Simulation summary

According to r2SCAN, an Au-for-Zr substitution in ordered Hf0.5Zr0.5O2 (P-1) (atomically ordered alloy) has a shortest Au–O separation, defect charge -2 of 2.06 angstrom, an Au off-site displacement, q = -2 of 0.70 angstrom, a shortest Au–O separation, defect charge -3 of 2.03 angstrom and an Au off-site displacement, q = -3 of 1.02 angstrom.
At the HSE06 level, interstitial Au in anatase TiO2 (I41/amd) (remark: this charge state isn't settled) shows a shortest Au–O separation, defect charge +3 of 1.97 angstrom and a shortest Au–O separation, defect charge +1 of 2.03 angstrom.
At the DD-RSH-CAM level, an Au-for-Zn substitution in wurtzite zinc oxide shows a shortest Au–O separation, defect charge -1 of 2.06 angstrom and an Au off-site displacement, q = -1 of 0.69 angstrom.
According to HSE06, interstitial Au in hexagonal lanthanum oxide has a shortest Au–O separation, defect charge +3 of 2.01 angstrom, a shortest Au–O separation, defect charge +1 of 2.00 angstrom and a shortest Au–O separation, defect charge -1 of 2.73 angstrom.
According to r2SCAN, an Au-for-Si substitution in sinoite (disilicon dinitride oxide) has a shortest Au–O separation, defect charge +2 of 1.95 angstrom, an Au off-site displacement, q = +2 of 0.37 angstrom, a shortest Au–N separation, defect charge 0 of 1.97 angstrom, an Au off-site displacement, q = 0 of 0.46 angstrom, a shortest Au–N separation, defect charge -1 of 1.97 angstrom and an Au off-site displacement, q = -1 of 0.50 angstrom.
According to HSE06, an Au-for-Hf substitution in baddeleyite-type hafnium oxide has a shortest Au–O separation, defect charge +1 of 1.94 angstrom, an Au off-site displacement, q = +1 of 0.28 angstrom, a shortest Au–O separation, defect charge -1 of 1.93 angstrom, an Au off-site displacement, q = -1 of 0.77 angstrom, a shortest Au–O separation, defect charge -2 of 2.04 angstrom and an Au off-site displacement, q = -2 of 0.70 angstrom.